First-principles data

Task: estimate the DFT (r2SCAN) result for Ta₄CSb₂P (P3̄m1).
Answer: volume per atom 17.3 Å3/atom

Q: What does PET-OMat-S (machine-learned potential) give for Ba₂Mn₂FeCoP₄ (C222)?
A: The volume per atom is 18.5 Å3/atom.

Task: estimate the hybrid DFT (HSE06) result for CaCdAl₈O₁₄ (C2) (+0.75% uniaxial strain along [010]).
Answer: calculated direct gap Eg,dir 5.156 eV

Task: estimate the rVV10 result for I₂BrF (C2/m).
Answer: formation energy -0.77 eV per atom

Q: What does SCAN0 give for Ga₃BP₄ (R3m) (at 20 GPa)?
A: The calculated direct gap Eg,dir is 2.818 eV.

Task: estimate the DFT (r2SCAN) result for NiAl₄Ga (P4/mmm) (on the lattice of NiAl4Si) (remark: without LO-TO splitting).
Answer: highest optical phonon frequency at Γ 348 cm^-1

Task: estimate the DFT (PBEsol) result for NbTi₃Si₄ (Pmm2).
Answer: formation energy -0.53 eV per atom

Q: What does DFT (r2SCAN) give for Sc₂GaN₃ (C2/m) (remark: without LO-TO splitting)?
A: The highest optical phonon frequency at Γ is 706 cm^-1.